Calculated properties

With r2SCAN, we obtain for Ca<sub>3</sub>Ni<sub>6</sub>Sb<sub>4</sub>As<sub>2</sub> [Immm] a states at the Fermi level of 0.48 per eV per atom. With r2SCAN, we obtain for Ba<sub>2</sub>AlGe<sub>2</sub> [Ibam] a states at the Fermi level of 0.52 per eV per atom. Calculations on Hf<sub>6</sub>GeSb<sub>2</sub> [P-62m] with r2SCAN yield a states at the Fermi level of 0.30 per eV per atom. With r2SCAN, we obtain for Pt<sub>2</sub>Zn<sub>3</sub>In<sub>2</sub> [P6<sub>3</sub>/mmc] a states at the Fermi level of 0.37 per eV per atom. Calculations on Sc<sub>5</sub>MgGa<sub>4</sub> [P4/mmm] with r2SCAN yield a states at the Fermi level of 0.51 per eV per atom. Calculations on TiIrPt<sub>2</sub> [P4/mmm] with r2SCAN yield a states at the Fermi level of 0.58 per eV per atom. With r2SCAN, we obtain for YScCr2B8 [P2/m] a states at the Fermi level of 0.041 per eV per atom. Calculations on Sc<sub>2</sub>Ti<sub>3</sub>Zn<sub>2</sub> [R3m] with r2SCAN yield a states at the Fermi level of 0.66 per eV per atom. Calculations on YAgGe [P-62m] with r2SCAN yield a states at the Fermi level of 0.10 per eV per atom. With r2SCAN, we obtain for Sr<sub>11</sub>Ca [P4/mmm] a states at the Fermi level of 0.66 per eV per atom. Calculations on HgPtBr<sub>5</sub> [C2/c] with r²SCAN+rVV10 yield a states at the Fermi level of 0.063 per eV per atom. Calculations on AgHf2S4 [Fd-3m] with r2SCAN yield a states at the Fermi level of 0.46 per eV per atom. Calculations on HfNbGe<sub>2</sub>Sb<sub>2</sub> [P4mm] with r2SCAN yield a states at the Fermi level of 0.27 per eV per atom. With r2SCAN, we obtain for Ti3Sn [Cmcm] a states at the Fermi level of 0.71 per eV per atom. With r2SCAN, we obtain for FeNi [Cm] a states at the Fermi level of 0.73 per eV per atom. With r2SCAN, we obtain for NaSrZn<sub>2</sub>F<sub>8</sub> [I-4] a states at the Fermi level of 0.67 per eV per atom. With r2SCAN, we obtain for Ca<sub>3</sub>Pd<sub>2</sub>Zn<sub>9</sub> [Immm] a states at the Fermi level of 0.40 per eV per atom. Calculations on Co2MnTe3 [P21/m] with r²SCAN+rVV10 yield a states at the Fermi level of 0.39 per eV per atom. Calculations on Ta<sub>3</sub>Ga<sub>2</sub>C [P4<sub>1</sub>32] with r2SCAN yield a states at the Fermi level of 0.24 per eV per atom. Calculations on Sr<sub>3</sub>Zn<sub>2</sub>In<sub>2</sub> [C2/m] with r2SCAN yield a states at the Fermi level of 0.61 per eV per atom. With r2SCAN, we obtain for AcCdSi [Imma] a states at the Fermi level of 0.51 per eV per atom. With r2SCAN, we obtain for Mn<sub>3</sub>N<sub>4</sub> [Pnma] a states at the Fermi level of 0.19 per eV per atom. Calculations on Y<sub>5</sub>Ir<sub>3</sub> [P6<sub>3</sub>/mcm] with r2SCAN yield a states at the Fermi level of 0.59 per eV per atom. With r2SCAN, we obtain for YNi<sub>4</sub>Ga<sub>8</sub> [I4/mmm] a states at the Fermi level of 0.32 per eV per atom. Calculations on Li3MnV2Se6 [C2/m] with r2SCAN yield a states at the Fermi level of 0.23 per eV per atom. Calculations on LaPd<sub>8</sub> [I4/mmm] with r2SCAN yield a states at the Fermi level of 0.96 per eV per atom. Calculations on Ag3IrBr8 [R-3m] with r²SCAN+rVV10 yield a states at the Fermi level of 0.85 per eV per atom. Calculations on Y<sub>2</sub>PdSe [Cmcm] with r2SCAN yield a states at the Fermi level of 0.60 per eV per atom. Calculations on RbUSeS [R3m] with r²SCAN+rVV10 yield a states at the Fermi level of 0.10 per eV per atom. With r2SCAN, we obtain for W<sub>2</sub>Mo<sub>6</sub>Cr [P-3m1] a states at the Fermi level of 0.51 per eV per atom. With r2SCAN, we obtain for Zr<sub>2</sub>MoGa<sub>2</sub> [P4/mbm] a states at the Fermi level of 0.57 per eV per atom. Calculations on La<sub>2</sub>Pt<sub>3</sub>AuAs<sub>4</sub> [P-4m2] with r2SCAN yield a states at the Fermi level of 0.30 per eV per atom.